Calculated properties

Compound & Symmetry & Method & Relative energy vs. the R3m polymorph [meV/atom] \\
\hline
3C-SiC & F-43m & MEAM (force field) & -4.08 \\